DFT results

[BEEF-vdW] cubic Sc2AlIn (space group Fm-3m, cubic), same cell size and shape as Sc2ZnIn (remark: without LO-TO splitting): maximum zone-center phonon frequency (no LO-TO splitting) = 244 cm^-1
[HSE06] cubic MgScAg4 (space group F-43m, cubic): mean density of states in a window of roughly ±0.4 eV centred on EF = 0.455 states/eV per atom, GH = 36.89 GPa, Young's modulus (Voigt–Reuss–Hill average) = 96.05 GPa, C11 = 118.4 GPa, C12 = 62.00 GPa, C44 = 44.14 GPa